{"compound": "Ba₃Mg₆Pt₃Ag₂Au", "space_group": "Fmm2, No. 42", "system": "+3% biaxial strain in the (010) plane, other dimensions held", "method": "r2SCAN", "average nearest-neighbor distance ⟨d_NN⟩ [angstrom]": 2.900, "shortest Au–neighbor distance in the first coordination shell [angstrom]": 2.870, "longest center-to-vertex distance in the Au coordination polyhedron [angstrom]": 3.008}
{"compound": "Hf5AlRh4", "space_group": "P4/mmm", "method": "PBEsol", "atomic volume [Å³ per atom]": 17.1}